First-principles data

| Crystal | Case | Functional | Remark | Result |
|---|---|---|---|---|
| the aqueous oxidation of the Si-H bond of Si(SiH3)F2-H (a cluster model of silicon) by H2SO5 | 3 further explicit waters, etchant at 1 mol/L, its parts already together, multistep oxidation | ωB97M-V/C-PCM//B3LYP-D4 | this method missed its lab check; the change with temperature is unreliable | decadic logarithm of the Eyring–Polanyi rate per bond in s⁻¹ at 80 °C with the pre-formed etchant complex at 1 mol dm⁻³ -5.3; decadic logarithm of the Eyring–Polanyi rate per bond in s⁻¹ at 130 °C with the pre-formed etchant complex at 1 mol dm⁻³ -4.2 |
| aqueous oxidation of the Si-B bond of SiH2(OH)-BH3⁻ (a cluster model of boron-doped silicon) by ClO⁻ | etchant conc. 1 M, single-step oxidation, 3 added explicit H₂O | DLPNO-CCSD(T)/CBS//B3LYP-D4 plus ωB97M-V/SMD solvation | this method missed its lab check; the change with temperature is unreliable; continuum solvation is poor at so high a charge; only the oxidant's O transfer was searched, and its Cl transfer may be much faster | common logarithm of the transition-state theory (TST) rate per bond per second in 1 molar etchant at 80 °C -0.5 |
| Si-O bond breaking by H2O in the water-solvated Si(OSiH3)(OH)2-OSiH3 cluster model of SiO2 | neat H₂O, associative path, 2 added explicit H₂O | PBE0-D3(BJ)/SMD//B3LYP-D4 | this method missed its lab check; the change with temperature is unreliable | log10 of the per-bond transition state theory rate in s⁻¹ at 80 °C in pure H2O -1.6; log10 of the per-bond transition state theory rate in s⁻¹ at 160 °C in pure H2O -0.9 |
| the aqueous cleavage of the Si-O bond of Si(OSiH3)(OH)2-OSiH3 (a cluster model of SiO2) by H3PO4 | 1 further explicit water, etchant at 1 mol/L, associative path | ωB97M-V/C-PCM//B3LYP-D4 | this method missed its lab check; the change with temperature is unreliable | common logarithm of the transition-state theory (TST) rate per bond per second in 1 molar etchant at 80 °C -1.2; common logarithm of the transition-state theory (TST) rate per bond per second in 1 molar etchant at 160 °C -0.7 |